Simulation summary

Task: estimate the hybrid DFT (HSE06) result for LiBiO2 in P63/mmc.
Answer: calculated smallest direct gap 3.408 eV and median energy of the optical transitions 6.903 eV

Task: estimate the PET-MAD-S 1.6 (machine-learned potential) result for OII-hafnium oxide (-1% uniaxial strain along [010]).
Answer: energy relative to the unstrained cell 0.849 meV/atom and uniaxial stress, positive in tension -2.860 GPa